{"formula": "Ta8CoSi3", "sg": "P422", "xc": "r²SCAN", "bulk modulus [GPa]": 226}
{"formula": "orthorhombic BeSiN2 (010)/rhombohedral B (01-12) stack", "xc": "r2SCAN+rVV10 with HSE06 band edges", "valence band offset (BeSiN2 relative to B) [eV]": -3.58, "conduction band offset (BeSiN2 relative to B) [eV]": 0.866}
{"formula": "Lu2Hf2Ti2Ga3N3", "sg": "Cmc21", "case": "(010) surface", "xc": "r²SCAN", "work function [eV]": 3.81}
{"formula": "B27-TiB (001)/cubic AlSb (110) interface, fit 2", "xc": "r2SCAN+rVV10", "smallest cross-interface atomic separation [angstrom]": 2.13, "dipole-induced potential shift at the interface [eV]": -0.776}
{"formula": "zinc-blende ZnTe (100)/tetragonal SnO (001) interface", "xc": "r2SCAN+rVV10", "interfacial work of separation [J/m²]": 0.247, "smallest cross-interface atomic separation [angstrom]": 2.86, "dipole-induced potential shift at the interface [eV]": 0.948}
{"formula": "InxGa1−xAs (x = 0.5625)/In0.4375Al0.375Ga0.1875As interface grown on InP(001)", "xc": "HSE06+SOC", "conduction band offset (In0.4375Al0.375Ga0.1875As relative to In0.5625Ga0.4375As) [eV]": 0.395, "valence band offset (In0.5625Ga0.4375As relative to In0.4375Al0.375Ga0.1875As) [eV]": 0.204, "computed bandgap of In0.5625Ga0.4375As [eV]": 0.601, "computed bandgap of In0.4375Al0.375Ga0.1875As [eV]": 1.20}
{"formula": "R-3m PdCoO2(01-12) on P63mc ZnO(10-10)", "xc": "r2SCAN+rVV10", "smallest cross-interface atomic separation [angstrom]": 1.96, "dipole-induced potential shift at the interface [eV]": -0.0561}
{"formula": "VC (001) with an Ag (111) overlayer", "xc": "r2SCAN+rVV10", "interfacial work of separation [J/m²]": 1.67, "work of adhesion (lesser of the work of separation and twice the metal surface energy) [J/m²]": 1.67, "contact angle θ [°]": 69.4, "interfacial distance [angstrom]": 2.40}